Calculated properties

| crystal | system | functional | remark | vertical emission energy for radiative capture of an electron by the defect in charge state +2 [eV] | vertical excitation energy from the defect level to the CBM, initial charge state +1 [eV] |
|---|---|---|---|---|---|
| monoclinic HfO₂ | W_Hf-V_O complex, O site of CN 3 (mean O–Hf 2.08 Å), net spin 2 μB at charge +2, 1 μB at charge +1, metastable at charges +2 and +1 | DD-r2SCAN | such values missed their lab check | 1.72 | 3.68 |